DFT results

Compound  Symmetry  System  Theory  Remark  Result
U2TiC2  Cmcm  -  r2SCAN  -  total magnetic moment per atom 0.00 μ_B/atom
BaIn₂Pt₅  C2/m, no. 12  -  r2SCAN  -  average volume per atom 20.4 Å^3/atom
Ga₂Na₄S₅  P2₁/c, no. 14  (010) face  r2SCAN  -  E_surf 0.38 J m-2
Co4Ni4Pd  I4/mmm  -  r2SCAN  -  modulus of rigidity (G) 95 GPa; Young's modulus (Y) 249 GPa
CaF₇NiY  P2₁, no. 4  -  r2SCAN+U  -  calculated bandgap energy 4.91 eV
Nb2VO7  C2/c  -  r2SCAN+U+rVV10  -  average volume per atom 11.2 Å^3/atom
Au₄Si  I4̄2m, no. 121  without spin polarization  r2SCAN  -  mass density 15.03 g/cm3; cohesive energy 3.69 eV/atom; total density of states (TDOS) at E_F 0.098 per eV per atom
Ba₃BiO₄Sn  Aem2, no. 39  -  r2SCAN  -  total magnetic moment per atom 0.00 μ_B/atom
RuS6  P21/c  -  optB86b-vdW  -  average volume per atom 20.9 Å^3/atom
AsO₅Sb  C2/c, no. 15  -  the RPA on formation and cohesion (on r2SCAN's orbitals)  -  RPA energy of formation ΔE_f -1.44 eV/atom; RPA cohesive energy 3.99 eV/atom
GeO₂ (germanium dioxide)  P2₁/c, no. 14  (001) face  r2SCAN  -  E_surf 1.44 J m-2
IrS₃Sc  R3̄, no. 148  -  r2SCAN+rVV10  -  total magnetic moment per atom 0.00 μ_B/atom
BaSi₂Zr₄  Cmcm, no. 63  -  r2SCAN  the magnetic order is undecided  max. atomic moment 0.35 Bohr magnetons; saturation magnetization 0.03 T; absolute DOS spin polarization at E_F 2 %; energy by which FM order is favored over the best competing order 0.0 meV per magnetic atom
LaNbS₆Sc₂  P2₁/c, no. 14  -  r2SCAN+rVV10  -  formation energy from the elements -2.04 eV/atom
La2ZnNiS5  P4/ncc  -  r2SCAN+rVV10  -  max. atomic moment 1.40 Bohr magnetons; saturation magnetization 0.00 T; energy by which FM order is favored over the best competing order -11 meV per magnetic atom
La₂N₂S₂Si  P2₁/c, no. 14  -  r2SCAN+rVV10  -  mass density 4.46 g/cm3; energy relative to competing phases 150 meV/atom; cohesive energy 6.06 eV/atom